Simulation summary

Ba2MoO5 (space group Pna21); r2SCAN meta-GGA; high-frequency dielectric constant: 4.29; lattice contribution to the static dielectric constant: 17.5; RI: 2.07; birefringence δ: 0.074; reflectivity below the band gap: 0.122; α_el: 15.5 Å³ per formula unit
nadorite (PbSbO2Cl); HSE06 hybrid DFT; high-frequency dielectric constant: 4.99; RI: 2.23; birefringence δ: 0.103; reflectivity below the band gap: 0.146; α_el: 12.9 Å³ per formula unit [experimental value: refractive index = 2.35 (nadorite, at 589 nm)]
6H-Ba3ZnSb2O9; HSE06 hybrid DFT; high-frequency dielectric constant: 3.78; RI: 1.94; birefringence δ: 0.032; reflectivity below the band gap: 0.103; α_el: 24.8 Å³ per formula unit
TlBaVO4 (space group Pnma); r2SCAN meta-GGA (remark: has imaginary modes); high-frequency dielectric constant: 4.08; RI: 2.02; birefringence δ: 0.064; reflectivity below the band gap: 0.114; α_el: 14.8 Å³ per formula unit; highest polar LO phonon frequency: 879 cm-1
CoInF6 (space group P-1); HSE06 hybrid DFT; high-frequency dielectric constant: 2.48; RI: 1.57; birefringence δ: 0.037; reflectivity below the band gap: 0.050; α_el: 8.23 Å³ per formula unit
W2MoS6 (space group P3m1); HSE06 hybrid DFT; high-frequency dielectric constant: 10.1; RI: 3.18; birefringence δ: 1.429; reflectivity below the band gap: 0.272; α_el: 30.2 Å³ per formula unit
Be3Mn4Si3O12S (space group P-43n); HSE06 hybrid DFT; high-frequency dielectric constant: 2.97; RI: 1.72; birefringence δ: 0.000; reflectivity below the band gap: 0.071; α_el: 27.0 Å³ per formula unit [experimental value: refractive index = 1.739 (helvine, single crystal, at 589 nm, natural mineral)]
Sr2CaBiN (space group P4/mmm); r²SCAN and r²SCAN+rVV10; high-frequency dielectric constant: 9.88; lattice contribution to the static dielectric constant: 18.4; RI: 3.14; birefringence δ: 0.215; reflectivity below the band gap: 0.268; α_el: 23.6 Å³ per formula unit